First-principles data

At the r2SCAN+rVV10//rev-vdW-DF2 level, CH$_3$N(CH$_3$)CHC(CH$_2$)O on Ni-terminated δ-Ni$_2$Si(100), axes b < a < c (remark: the same calculation in rev-vdW-DF2 missed its lab check) shows a formation energy relative to CH$_4$(g), H$_2$O(g), NH$_3$(g) and H$_2$(g) of 4.70 eV. According to r2SCAN+rVV10//rev-vdW-DF2, NiF on Si-terminated NiSi$_2$(111) (remark: the same calculation in rev-vdW-DF2 missed its lab check) has a formation energy relative to Ni(s), HF(g) and H$_2$(g) of -0.18 eV. According to optB88-vdW//rev-vdW-DF2, cyclo[CCCHCHCHCH] adsorbed on Ru(10-11) (remark: the same calculation in rev-vdW-DF2 missed its lab check) has an E$_{form}$ using CH$_4$ gas and H$_2$ gas as references of 4.90 eV. At the optB88-vdW//rev-vdW-DF2 level, SiBr2I adsorbed on Si-terminated C49-TiSi2(021) (axes a < c < b) (remark: the same calculation in rev-vdW-DF2 missed its lab check; the surface itself rearranges; a bond is so stretched that an adsorbate may be little more than its pieces; some starts fell apart, so it may be short-lived) shows a formation energy relative to HBr(g), SiH$_4$(g), HI(g) and H$_2$(g) of -3.49 eV. According to r2SCAN+rVV10//rev-vdW-DF2, adsorbed CCHCHCCHCO on Rh(211) (remark: the same calculation in rev-vdW-DF2 missed its lab check; the slab's lower magnetic state isn't used) has a formation energy (gas-phase references: CH$_4$, H$_2$O, H$_2$) of 6.34 eV. At the DFT-HSE06 level, interstitial O in amorphous In2O3 (at a site where it rests at charge 0 as a peroxide ion, with O bonded to In at 2.21 Å, In at 2.45 Å, In at 2.57 Å, and O bonded to In at 2.18 Å, In at 2.23 Å, Fermi level at the conduction band minimum, against ½O2) (remark: a learned potential made the glass; not checked against measurements, and a related check on crystals missed; a single hole may be bound too weakly; one site in one model; a lower form of another sort isn't counted) shows an E^f (q = -1) of 0.47 eV. At the DFT-HSE06 level, low-density amorphous InGaZnO$_4$ (mass density 5.53 g/cm³) containing an O_i defect (at a site where it rests at charge 0 as a peroxide ion, with O bonded to Zn at 1.96 Å, In at 2.13 Å, and O bonded to In at 2.18 Å, In at 2.24 Å, In at 2.33 Å, Fermi level at the conduction band minimum, against ½O2) (remark: a learned potential made the glass; not checked against measurements, and a related check on crystals missed; a single hole may be bound too weakly; one site in one model; includes a lasting rearrangement of the glass) shows an E^f (q = -1) of 0.56 eV. At the HISS level, O-vacancy defect near the interface of an amorphous Al$_2$O$_3$ film on amorphous InGaZn$_4$O$_7$ (2.1 Å into the amorphous Al2O3 from interface 2, at a site bonded to 3 Al, Fermi level at the VBM of amorphous InGaZn4O7, against O2 molecules) (remark: one site in one model; a nearby site is lower; a lower state of another sort isn't counted; a lower structure may be missing; not checked against measurements) shows a defect formation energy E$_f$ for q = +2 of -0.67 eV. At the DFT-r2SCAN level, the O-site F dopant in amorphous InGaZnO (In/Ga/Zn = 2/1/3) (at an O site originally bonded to Ga at 1.89 Å, In at 2.09 Å, In at 2.19 Å, Fermi level at the conduction band minimum, against ½F2 and ½O2) (remark: a learned potential made the glass; not checked against measurements; one site in one model; may include the glass's own relaxation; in a larger cell the conduction band may take its electrons) shows an E^f (q = -1) of 1.10 eV. According to r2SCAN+rVV10//rev-vdW-DF2, adsorbed Si atom on Si-precovered Mo(110), precoverage 10.7 × 10¹⁴ cm⁻² (1.12 nm² cell) (remark: the same calculation in rev-vdW-DF2 missed its lab check on clean surfaces; an adsorbed state may be short-lived) has an E$_{form}$ using SiH$_4$ gas and H$_2$ gas as references of -0.74 eV and an adsorption energy penalty vs. the clean surface (positive = weaker binding) of 0.46 eV. At the r2SCAN+rVV10//rev-vdW-DF2 level, CHCC(ads) on Al-terminated CuAl$_2$(001), θ phase (remark: the same calculation in rev-vdW-DF2 missed its lab check; the surface itself rearranges) shows an E$_{form}$ using CH$_4$ gas and H$_2$ gas as references of 4.94 eV. According to r2SCAN+rVV10//rev-vdW-DF2, SiF$_2$I on Si-terminated TaSi$_2$(10$\bar{1}$2) (remark: the same calculation in rev-vdW-DF2 missed its lab check) has a formation energy relative to HF(g), SiH$_4$(g), HI(g) and H$_2$(g) of -4.35 eV. According to optB88-vdW//rev-vdW-DF2, CH$_2$NCH$_2$CH$_2$N(ads) on NiAl(110) with Al/Ni termination (remark: the same calculation in rev-vdW-DF2 missed its lab check) has a formation energy (gas-phase references: CH$_4$, NH$_3$, H$_2$) of 2.96 eV. According to RPBE//rev-vdW-DF2, AlClF on Al-terminated Al$_3$Ti(110) (remark: the same calculation in rev-vdW-DF2 missed its lab check) has a ΔE$_{form}$ (ref. Al(s), HCl(g), HF(g), H$_2$(g)) of -3.14 eV. At the r2SCAN+rVV10//rev-vdW-DF2 level, Ru(CH$_2$C(CH)CH$_2$) adsorbed at the (100) face of RuAl with Al termination (remark: the same calculation in rev-vdW-DF2 missed its lab check) shows a formation energy relative to Ru(s), CH$_4$(g) and H$_2$(g) of 5.77 eV. According to RPBE//rev-vdW-DF2, adsorbed CH$_3$N(CH)CH$_2$CN(CH)CH$_3$ on Co(0001) (remark: the same calculation in rev-vdW-DF2 missed its lab check) has a formation energy (gas-phase references: CH$_4$, NH$_3$, H$_2$) of 10.20 eV. At the RPBE//rev-vdW-DF2 level, Ti(CH$_3$)Br$_3$* on γ-TiAl(110) with Al termination (remark: the same calculation in rev-vdW-DF2 missed its lab check) shows a ΔE$_{form}$ (ref. Ti(s), HBr(g), CH$_4$(g), H$_2$(g)) of -3.96 eV. According to DD-PBE0, O at an interstitial site in amorphous Ga-Zn oxide (Ga:Zn = 2:1 at. ratio) (at a site where it rests at charge 0 as a peroxide ion, with O bonded to Ga at 1.86 Å, Ga at 1.92 Å, and O bonded to Ga at 2.04 Å, Zn at 2.11 Å, Fermi level at the conduction band minimum, against ½O2) (remark: a learned potential made the glass; not checked against measurements, and a related check on crystals missed; one site in one model) has an E^f (q = 0) of 1.15 eV and an E^f (q = -2) of -3.56 eV. At the r2SCAN+rVV10//rev-vdW-DF2 level, Ir(PF3)2 adsorbed on Ir(111) (remark: the same calculation in rev-vdW-DF2 missed its lab check) shows a ΔE$_{form}$ (ref. Ir(s), HF(g), PH$_3$(g), H$_2$(g)) of -5.70 eV. According to HISS, V_O near the SiO$_2$/Si$_3$N$_4$ interface (0.4 Å into the amorphous Si3N4 from interface 2, at a site bonded to 2 Si, Fermi level at the VBM of amorphous Si3N4, against O2 molecules) (remark: one site in one model; not checked against measurements) has a defect formation energy E$_f$ for q = +2 of 4.09 eV, a defect formation energy E$_f$ for q = +1 of 5.73 eV and a defect formation energy E$_f$ for q = 0 of 6.31 eV. According to rev-vdW-DF2, CH3CH2C adsorbed on Ru/Si-terminated CsCl-type RuSi(110) (remark: this method missed its lab check) has an E$_{form}$ using CH$_4$ gas and H$_2$ gas as references of 2.44 eV. At the rev-vdW-DF2 level, CH2CHC adsorbed on N/Ti-terminated TiN(100) (remark: this method missed its lab check) shows an E$_{form}$ using CH$_4$ gas and H$_2$ gas as references of 4.43 eV. At the r2SCAN+rVV10//rev-vdW-DF2 level, SiF2I adsorbed on Si-terminated tetragonal MoSi2(112) (remark: the same calculation in rev-vdW-DF2 missed its lab check; some starts fell apart, so it may be short-lived) shows a formation energy relative to HF(g), SiH$_4$(g), HI(g) and H$_2$(g) of -4.43 eV. According to rev-vdW-DF2, adsorbed CNCNC on Ni(111) (remark: this method missed its lab check) has a formation energy (gas-phase references: CH$_4$, NH$_3$, H$_2$) of 6.74 eV. At the r2SCAN+rVV10//rev-vdW-DF2 level, CH$_3$CCHC(CH$_2$)O_ad on the mixed Co–Si termination of CoSi(100) already covered by Si adatoms at an areal density of 15.4 nm⁻² (1.17 nm² cell) (remark: the same calculation in rev-vdW-DF2 missed its lab check on clean surfaces; the surface itself rearranges; the slab's lower magnetic state isn't used) shows a formation energy (gas-phase references: CH$_4$, H$_2$O, H$_2$) of 4.81 eV and an adsorption energy penalty vs. the clean surface (positive = weaker binding) of -0.20 eV. According to DFT-r2SCAN, the O-site F dopant in amorphous InGaZnO (In/Ga/Zn = 1/1/4) (at an O site originally bonded to Ga at 1.82 Å, Zn at 1.89 Å, Zn at 1.92 Å, Fermi level at the conduction band minimum, against ½F2 and ½O2) (remark: a learned potential made the glass; not checked against measurements; one site in one model) has an E^f (q = +1) of -0.83 eV. At the DFT-r2SCAN level, F interstitial in amorphous In-Ga-Zn-O (In:Ga:Zn = 5:1:3) (at a site where it rests at charge -1 as a fluoride ion, with F bonded to In at 2.14 Å, Zn at 2.21 Å, Fermi level at the conduction band minimum, against ½F2) (remark: a learned potential made the glass; not checked against measurements; one site in one model) shows an E^f (q = -1) of -2.87 eV. At the rev-vdW-DF2 level, SiI$_3$ on Si-terminated Mo$_3$Si(110) (remark: this method missed its lab check) shows a formation energy (gas-phase references: HI, SiH$_4$, H$_2$) of -4.35 eV. At the RPBE//rev-vdW-DF2 level, SiF on Si-terminated Mo$_5$Si$_3$(110) (remark: the same calculation in rev-vdW-DF2 missed its lab check) shows a formation energy (gas-phase references: HF, SiH$_4$, H$_2$) of -1.20 eV. At the r2SCAN+rVV10//rev-vdW-DF2 level, CH3CCHC(CH3)O adsorbed on Al/Ir-terminated IrAl(110) (remark: the same calculation in rev-vdW-DF2 missed its lab check) shows a formation energy (gas-phase references: CH$_4$, H$_2$O, H$_2$) of 4.43 eV. According to RPBE//rev-vdW-DF2, Co(CH3CH(CH3)NC(CH2)NCH(CH3)CH3) adsorbed on Si-terminated CoSi2(111) (remark: the same calculation in rev-vdW-DF2 missed its lab check) has a ΔE$_{form}$ (ref. Co(s), CH$_4$(g), NH$_3$(g), H$_2$(g)) of 9.16 eV. According to optB88-vdW//rev-vdW-DF2, CH2CHCH adsorbed on Cu(111) (remark: the same calculation in rev-vdW-DF2 missed its lab check) has an E$_{form}$ using CH$_4$ gas and H$_2$ gas as references of 3.89 eV.